Simulation summary

CrMnSi4 [P4/mmm]
functional: r2SCAN+DMFT at 600 K with a fixed double counting, paramagnetic, with an assumed rate for phonons
remark: with mostly assumed scattering
DMFT resistivity at 600 K: 253 μΩ cm
DMFT Seebeck coefficient at 600 K: -25 μV K⁻¹

MnNiAl<sub>4</sub> [#1], without spin polarization
functional: r2SCAN
formation energy per atom: -0.24 eV atom⁻¹

Na<sub>2</sub>ZnSn<sub>4</sub>Ge (11-3) [#9]
functional: r2SCAN
remark: may be polar
surface energy γ: 0.58 J/m^2

ordered Cd<sub>0.75</sub>Zn<sub>0.25</sub>S [#121]
functional: r2SCAN
ρ<sub>calc</sub>: 4.63 g/cc
formation energy ΔE<sub>cp</sub> relative to the most competing phases: 9 meV atom⁻¹
cohesive energy of the solid: 2.91 eV atom⁻¹

PdPtS2 [P42/m]
functional: r2SCAN
cell volume per atom: 17.4 Å^3/atom

Sc2CuZn [Fm-3m]
functional: r2SCAN+rVV10
formation energy per atom: -0.32 eV atom⁻¹

CrTaO4 [P2/m], temperature: 300
functional: Boltzmann equation in r2SCAN+U
mean fractional phonon linewidth ⟨Γ/ω⟩ at room temperature from r²SCAN+U: 1.8 %
off-diagonal share of the phonon thermal conductivity at room temperature in an r2SCAN+U BTE calculation: 3.00 %

Li<sub>2</sub>In<sub>3</sub>Sn<sub>3</sub> (01-13) [#164]
functional: r2SCAN
surface energy γ: 0.54 J/m^2

Ni3BeSi4 [R-3m], (10-17) surface, no spin
functional: r2SCAN
surface energy γ: 1.67 J/m^2

rhombohedral LaAlO3 [R-3c], temperature: 300, grain: 20
functional: Boltzmann equation in PET-MAD, on a structure that the potential relaxed and DFT didn't
average κ<sub>L</sub> at room temperature (MLIP, BTE): 11.84 W/m-K
lattice contribution to the thermal conductivity at room temperature, maximum over all directions (Boltzmann transport, machine-learnt potential): 12.92 W/m-K
lowest directional lattice thermal conductivity at room temperature from the Boltzmann transport equation with a machine-learning interatomic potential: 11.29 W/m-K
highest-to-lowest directional ratio of lattice thermal conductivity κ<sub>l</sub> at room temperature obtained by solving the BTE with a machine learning potential (MLP): 1.14
κ<sub>L</sub>,avg (300 K, isotopically pure, BTE, MLIP): 11.85 W/m-K
MLIP-predicted mean relative line width of the phonon modes at room temperature from the Peierls-Boltzmann equation: 2.10 %
measured: thermal conductivity = 0.32 W/(cm K), or 32 W/(m K) (single crystal, substrate at superconducting YBCO bolometer operating temperature)

Sm<sub>8</sub>Si<sub>4</sub>O<sub>14</sub>Te<sub>5</sub>Se [#141]
functional: r2SCANh
remark: without LO-TO splitting
maximum zone-center phonon frequency (no LO-TO splitting): 978 cm-1

SrLa4Pb2GeBi [C2/m], (100) surface
functional: r2SCAN
surface energy γ: 0.81 J/m^2

chalcopyrite LiInTe2 [I-42d], gap: G0W0, wavelength: 589, thickness: 500
functional: r2SCAN+rVV10
calculated Kane parameter E<sub>p</sub> for the transition across the lowest direct bandgap: 2.77 eV

Pb2Ce2N2Se3 [R-3m], temperature: 600, bands: hse06, carriers: electrons, doping: 19
functional: strained cells' stresses (r2SCAN)
longitudinal elastic stiffness given to AMSET: 129 GPa

RhSbO<sub>4</sub> [#109]
functional: HSE06
calculated min. direct gap: 2.15 eV

Y<sub>2</sub>Zr<sub>3</sub>N<sub>6</sub> [#12]
functional: r2SCAN
bulk modulus B: 177 GPa